Calculated properties

| Crystal | Space group | Case | Method | Result |
|---|---|---|---|---|
| GaMoO4 | I41md | (110) surface, ending in half a plane of O over half a plane of O, GaMo, 2 O, 2 O and GaMo | r2SCAN+U | outward shift δz of outer O atoms with respect to mid-slab -0.29 Å |
| Ba2Gd(BO3)2Cl(001) | P21/m | outermost layer Ba, subsurface Cl | r²SCAN | outward shift δz of outer Ba atoms with respect to mid-slab -0.20 Å |
| GaAlSb2(001) | P-4m2 | outermost layer half a plane of Ga, subsurface Sb | r2SCAN+rVV10 | outward shift δz of outer Ga atoms with respect to mid-slab -1.36 Å |
| Gd3RuO7(001) | Cmcm | outermost layer half a plane of O, subsurface half a plane of GdRu, half a plane of O and Gd2O3 | r²SCAN | outward shift δz of outer O atoms with respect to mid-slab -0.12 Å |
| Zr2TiN | Immm | (011) surface, ending in half a plane of Ti over Zr | r²SCAN | outward shift δz of outer Ti atoms with respect to mid-slab -0.26 Å |
| CsPbPSe4(100) | Pnma | outermost layer Cs, subsurface Se | r2SCAN+rVV10 | outward shift δz of outer Cs atoms with respect to mid-slab -0.16 Å |
| Ag2VO(P2O7) | P21/c | (100) surface, ending in O (out of AgO) over Ag (out of AgO) and OP | r2SCAN+U | outward shift δz of outer O atoms with respect to mid-slab -0.03 Å |
| TiGeSi(010) | Fdd2 | outermost layer TiGeSi, subsurface TiGeSi | r²SCAN | outward shift δz of outer Ti atoms with respect to mid-slab -0.05 Å; outward shift δz of outer Ge atoms with respect to mid-slab 0.10 Å; outward shift δz of outer Si atoms with respect to mid-slab -0.03 Å |
| alpha-MnSO4(001) | - | outermost layer half a plane of Mn, subsurface O | r2SCAN+U | outward shift δz of outer Mn atoms with respect to mid-slab -0.44 Å |
| Sc3Si(001) | P42/n | outermost layer Sc (out of ScSi), subsurface Si (out of ScSi) and 2 Sc | r²SCAN | outward shift δz of outer Sc atoms with respect to mid-slab -0.26 Å |
| ZrFeP | Pnma | (101) surface, ending in ZrP over Zr | r²SCAN | outward shift δz of outer Zr atoms with respect to mid-slab -0.12 Å; outward shift δz of outer P atoms with respect to mid-slab 0.06 Å |
| CsSbSe2(110) | P21/c | outermost layer CsSe, subsurface SbSe | r2SCAN+rVV10 | outward shift δz of outer Se atoms with respect to mid-slab -0.14 Å; outward shift δz of outer Cs atoms with respect to mid-slab -0.17 Å |
| Ag2NiCr3Se8(10-11) | R-3m | outermost layer half a plane of Cr, subsurface Ag | r²SCAN | outward shift δz of outer Cr atoms with respect to mid-slab -0.40 Å |
| Mg2V4O9 | C2/c | (10-1) surface, ending in half a plane of O over half a plane of O and O | r²SCAN | outward shift δz of outer O atoms with respect to mid-slab -1.37 Å |
| ZrRhGe(100) | Pnma | outermost layer Zr, subsurface Rh | r²SCAN | outward shift δz of outer Zr atoms with respect to mid-slab -0.27 Å |
| Sr(SCN)2(111) | C2/c | outermost layer S, subsurface C | r²SCAN | outward shift δz of outer S atoms with respect to mid-slab 0.13 Å |
| CdGa4P4S(11-20) | R3m | outermost layer CdGa4P4S, subsurface CdGa4P4S | r²SCAN | outward shift δz of outer P atoms with respect to mid-slab 0.16 Å; outward shift δz of outer Ga atoms with respect to mid-slab -0.46 Å; outward shift δz of outer S atoms with respect to mid-slab 0.39 Å; outward shift δz of outer Cd atoms with respect to mid-slab -0.16 Å |
| Ca3Mg2Cu2Sb4(0001) | P-3m1 | outermost layer Mg, subsurface Sb | r2SCAN+rVV10 | outward shift δz of outer Mg atoms with respect to mid-slab -0.19 Å |
| Rb4P21I(001) | Cmcm | outermost layer half a plane of Rb, subsurface 2 P | r2SCAN+rVV10 | outward shift δz of outer Rb atoms with respect to mid-slab -0.42 Å |
| alpha-KHF2(100) | - | outermost layer F, subsurface KH | r²SCAN | outward shift δz of outer F atoms with respect to mid-slab -0.10 Å |
| Mg2PdGa2(010) | C2/m | outermost layer Mg2PdGa2, subsurface Mg2PdGa2 | r²SCAN | outward shift δz of outer Ga atoms with respect to mid-slab 0.25 Å; outward shift δz of outer Pd atoms with respect to mid-slab -0.01 Å |
| wurtsalt ZnZrN2(11-20) | - | outermost layer ZnZrN2, subsurface ZnZrN2 | r²SCAN | outward shift δz of outer Zn atoms with respect to mid-slab 0.14 Å; outward shift δz of outer Zr atoms with respect to mid-slab -0.18 Å |
| Sc4SeS3(110) | Cmmm | outermost layer half a plane of SeS, subsurface 2 Sc | r²SCAN | outward shift δz of outer S atoms with respect to mid-slab -0.11 Å; outward shift δz of outer Se atoms with respect to mid-slab 0.05 Å |
| Zn2Sn2Sb3As(100) | C2 | outermost layer half a plane of Sb, subsurface ZnSn | r2SCAN+rVV10 | outward shift δz of outer Sb atoms with respect to mid-slab 0.09 Å |
| Y3AlN | Pm-3m | (110) surface, ending in half a plane of Y over YAlN | r²SCAN | outward shift δz of outer Y atoms with respect to mid-slab -0.30 Å |
| TiAs | P63/mmc | (10-11) surface, ending in half a plane of As over As and Ti | r²SCAN | outward shift δz of outer As atoms with respect to mid-slab 0.06 Å |
| PdNF(100) | P-1 | outermost layer F, subsurface Pd | r2SCAN+rVV10 | outward shift δz of outer F atoms with respect to mid-slab -0.43 Å |
| zircon-type YCrO4(101) | - | outermost layer Y, subsurface 2 O | r²SCAN | outward shift δz of outer Y atoms with respect to mid-slab -0.40 Å |
| Te3SeO8(100) | P-1 | outermost layer O, subsurface O, half a plane of Te and SeO | r2SCAN+rVV10 | outward shift δz of outer O atoms with respect to mid-slab 0.04 Å |
| Sr4SnO6(11-20) | R-3c | outermost layer 2 Sr, subsurface 2 O | r²SCAN | outward shift δz of outer Sr atoms with respect to mid-slab -0.24 Å |
| Ba3Ga3N5(100) | C2/c | outermost layer Ba, subsurface Ba and 2 N | r²SCAN | outward shift δz of outer Ba atoms with respect to mid-slab -0.16 Å |
| AgF(111) | Pm-3m | outermost layer half a plane of Ag, subsurface F | r²SCAN | outward shift δz of outer Ag atoms with respect to mid-slab -0.25 Å |